At the HSE06-D3(BJ)//r2SCAN+rVV10 with a ωB97M-V cluster correction level, the reaction SiHCl3(g) → SiHCl2* + Cl* (dissociative adsorption) at the two atoms of one dimer (bare Si and bare Si) on otherwise Br-passivated Si(001)-2×1 surface (2.36 nm² simulation cell) (remark: not checked against measurements) shows an adsorption energy before reaction (negative if bound) of -0.77 eV and a ΔE_rxn from the separated reactants to the product of -2.09 eV.